DFT results

1. Sr₂AuAsO₆ in C2/m: HSE06 mean distance from Sr to its 8 nearest neighbours 2.631 Å
2. SrPb3Ge2Se8 in C2: r²SCAN mean distance from Sr to its 8 nearest neighbours 3.275 Å, mean distance from Pb to its 8 nearest neighbours 3.298 Å